{"compound": "reconstructed amorphous Si3N4 with NH2 and NH, plus 3.4 HCl per nm²", "system": "recoil ejection of NH3 from the surface, single trajectory, recoil energy 4.206 eV, whole NH3 group kicked along the outward surface normal, 1 N–Si bond to the surface, group's N atom 2.00 Å below the topmost atom, 1.16 nm² cell, 0 K", "method": "r2SCAN molecular dynamics", "remark": "may be off, as the trajectory didn't conserve energy well; a learned potential made the glass", "magnetic moment summed over the atomic spheres of the NH3 at 125.02 fs [μ_B]": 0.00}
{"compound": "thermal ALD of HfSi on Si-terminated HfSi(210) (axes b < c < a) from Hf(N(CH3)2)3Cp, then SiCl4, then H2", "system": "doses: 10 Pa for 2 s then 100 Pa for 10 s then 100 Pa for 10 s, with 5 s purges", "method": "a mean-field microkinetic model on rev-vdW-DF2 (worse than guessing on published processes)", "remark": "this model missed its lab check; the model has no sink for the precursor's carbon, so any that stays limits growth; some by-products' volatility is assumed; no growth of HfSi, with solid C favoured; that may be false, as this functional puts deposition too far uphill", "net areal density of Hf atoms added per cycle at 100 °C [atoms/nm²]": 0.00, "net areal density of Si atoms added per cycle at 100 °C [atoms/nm²]": 0.00, "net areal density of Hf atoms added per cycle at 200 °C [atoms/nm²]": 0.00, "net areal density of Si atoms added per cycle at 200 °C [atoms/nm²]": 0.032}
{"compound": "amorphous gallium-zinc oxide (2:1 Ga:Zn)", "system": "O atom (bonded to 3 Ga; 3.57 Å from the defect) at interstitial H (charge -1; as a hydroxyl; nearest metals Ga at 2.3 Å, Zn at 2.4 Å, Ga at 2.5 Å, Ga at 2.5 Å and Zn at 2.7 Å)", "method": "HSE06 on r2SCAN geometries", "remark": "such values missed their lab check; a learned potential made the glass; metals trap two of the electrons; includes a lasting rearrangement of the glass", "¹⁷O quadrupole coupling C_Q (eQV_zz/h) [MHz]": 6.57}
{"compound": "Au diffusion along the Σ5(310)[001] STGB in fcc Rh", "method": "RPBE", "remark": "the same calculation in r2SCAN missed its lab check; may depend on the cell's width", "diffusion barrier of the Au interstitial or interstitialcy along [001] [eV]": 0.84, "diffusion barrier of the Au interstitial or interstitialcy along [1-30] [eV]": 1.00}
{"compound": "clean Y2O3(111) surface of the bixbyite phase", "system": "ligand transfer O* + Hacnac → O-H* + acnac* (acnac = 4-iminopent-2-en-2-olate), which hands acnac to a top Y atom (originally bonded to 5 O), 1.94 nm^2 surface supercell", "method": "HSE06-D3(BJ)//r2SCAN+rVV10", "remark": "not checked against measurements; the ligand ends on another atom", "ΔE_rxn (separated reactants → product) [eV]": -2.52}
{"compound": "clean Ta(110)", "system": "C atom (in CH3; bonded to 3 H, and to 3 Ta of the surface) of reacted Pt(MeCp)Me3 (split into C8H13Pt (on Ta) and CH3 (on Ta)), coverage = 0.81/nm2", "method": "RPBE ΔSCF on r2SCAN+rVV10 geometries", "remark": "its lab check passed, but had no case like this; other products may be lower", "BE(C 1s) relative to the Fermi edge with single-line experimental calibration [eV]": 284.04}
{"compound": "bare Ir(111)", "system": "ordered monolayer of the phosphonic acid C6H7O3P (R-PO(OH)2 → RPO3H* + ½ H2, R = phenyl), 3.93 molecules per nm², 2 per cell", "method": "r2SCAN+rVV10 on rev-vdW-DF2 geometries", "remark": "not checked against measurements", "work function of the surface without the monolayer [eV]": 5.65}
{"compound": "BeO with 25% cation-site Mg doping in the layered-hexagonal (h-BN-type) phase, layers held planar", "system": "cell and ions relaxed to zero stress, single Be36Mg12O48 SQS cell", "method": "HSE06 on r2SCAN+rVV10 geometries", "remark": "not checked against measurements", "VBO vs. wurtzite phase, anion-site alignment [eV]": 0.49, "lowest unoccupied level relative to that of the wurtzite phase, aligned at the anions [eV]": -0.56}
{"compound": "a shorted capacitor of wurtzite Al0.67Sc0.33N (0001) between Ti-ended TiN(111) electrodes", "system": "8 cation planes thick, ordered alloy with zigzag chains of the rarer cation, rock-salt TiN strained to fit the film, abrupt single-domain model, with Al in place of all the outermost cations at its top interface, polarized away from the top interface, at the interface that the polarization points toward", "method": "r2SCAN+rVV10", "remark": "not checked against measurements; the electrode is strained by up to 5.6%", "number of contacts per unit area between film Sc and electrode Ti atoms [per nm²]": 25.3, "closest Sc(film)···Ti(electrode) contact [angstrom]": 2.77, "interatomic distance averaged over Sc(film)···Ti(electrode) contacts [angstrom]": 3.68, "number of contacts per unit area between film Al and electrode Ti atoms [per nm²]": 21.7, "closest Al(film)···Ti(electrode) contact [angstrom]": 3.00, "interatomic distance averaged over Al(film)···Ti(electrode) contacts [angstrom]": 3.02}
{"compound": "amorphous multicomponent oxide with In, Ga and Zn cations in a mole ratio of 1:2:1", "system": "O atom (bonded to 1 In, 1 Ga and 1 Zn; 3.94 Å from the defect) at interstitial H (charge +1; as a hydroxyl; nearest metals Ga at 2.4 Å, Ga at 2.5 Å, Zn at 2.9 Å, In at 3.1 Å and Ga at 3.2 Å)", "method": "LAK on r2SCAN geometries", "remark": "such values missed their lab check; a learned potential made the glass; the sign means little, as η is near 1", "¹⁷O quadrupole coupling C_Q (eQV_zz/h) [MHz]": 4.93}
{"compound": "the gas-phase protolysis WF4I2 + HI → WF3I3 + HF", "method": "PW6B95-D3(BJ)//ωB97X-D3(BJ)", "remark": "the same calculation in ωB97M-V missed its lab check on activation energies", "ΔH‡(298 K) relative to separated reactants on the singlet surface [kJ mol⁻¹]": 110.4}
{"compound": "bixbyite In2O3", "space_group": "Ia-3", "system": "As on O's site, charge +2, spin 1/2, about C1 symmetry, nucleus: O with 4 In at 2.12 to 2.25 Å, 2.95 Å from the atom with the most spin", "method": "HSE06", "remark": "this charge is never the stable one", "¹⁷O hyperfine coupling (Axx + Ayy + Azz)/3 [MHz]": -17.6, "A_dip(¹⁷O) (A∥ = A_iso + 2A_dip) [MHz]": -9.06, "¹⁷O quadrupolar coupling constant CQ [MHz]": 2.04, "asymmetry of the EFG tensor": 0.56, "net unpaired spin inside the atomic Voronoi polyhedron [electrons]": 0.056, "net s-electron spin within the atom's projector augmented-wave sphere [electrons]": 0.002}
{"compound": "melt-quenched amorphous InGaZnO4 (quench rate 3 K/ps)", "system": "Ga atom (with a share of the trapped electrons; neighbours O at 1.90, 1.98 and 1.98 Å; nearest metal Zn at 2.42 Å; 1.75 Å from the defect) at an O vacancy with one H 2.2 Å away (charge -1; as H on metal; the missing O was bonded to 1 In, 1 Ga and 2 Zn; the metals nearest to the vacant site are Ga at 1.7 Å, Zn at 1.8 Å, Zn at 2.3 Å, In at 2.4 Å and Zn at 2.9 Å)", "method": "r2SCAN", "remark": "such values missed their lab check; a learned potential made the glass; metals trap two of the electrons, and in HSE06 such forms are almost never as stable as charge +1", "gallium-71 quadrupolar coupling C_Q [MHz]": -32.8, "asymmetry ηQ of the quadrupole coupling tensor": 0.88}
{"compound": "Si(100)-(2×1), with one H on each dimer atom", "system": "band of the C-C stretch of CH bonded to two C (mixed with the bend of CH bonded to two C; the 3rd highest in wavenumber of 4 such; one mode per cell) at the reacting site after the step Si-H* + SiPh(OMe)3 → Si-SiPh(OMe)2* + MeOH, 1.2 nm² cell", "method": "PBEsol", "remark": "the product may have lower forms", "average length of the bonds undergoing the stretching vibration [angstrom]": 1.401}
{"compound": "Si-O hydrolysis step in acidic wet etching of SiO2 (modeled by the SiF3-OSi(OH)3 cluster) with aqueous H3O⁺", "system": "extra explicit waters: 4, etchant: 1 M, mechanism: associative", "method": "LC-ωPBE-D3(BJ)/SMD//B3LYP-D4", "remark": "this method missed its lab check; the change with temperature is unreliable; probably too high, as the hydronium must stay beside the bond", "log10 of the pseudo-first-order Eyring rate constant per bond in s⁻¹ at 80 °C and 1 mol/L etchant": 3.6, "log10 of the pseudo-first-order Eyring rate constant per bond in s⁻¹ at 160 °C and 1 mol/L etchant": 3.3}
{"compound": "Janus monolayer Si2SeTe of SnS type with Si–Se in the top sublayer and Si–Te in the bottom sublayer", "system": "optimized after seeding polar displacements", "method": "LDA", "remark": "not checked against measurements; rough, as the gap is nearly or fully closed; another form is lower than the polar one", "separation of the two outermost atomic planes [angstrom]": 2.72, "polar shift of the metal sublattice along the armchair direction [angstrom]": 0.277, "electrostatic potential jump across the slab, top minus bottom vacuum [V]": -0.164}